First-principles data

Within r2SCAN+rVV10, the reaction Ni(CO)4 → Ni(CO)3* + CO* (dissociative adsorption) on bare Pt(111) (1.07 nm² cell) (remark: its electronic state is in doubt) is found to have a transition-state Bader charge of the reacting Pt atom of 0.01 e, a transition-state Bader charge of the reacting Ni atom of 0.55 e and a transition-state Bader charge of the reacting C atom of 1.05 e.